Calculated properties

Calculations on BaOsTeO6 (space group #149) with SCAN yield a largest spin moment on one atom of 1.491 μB.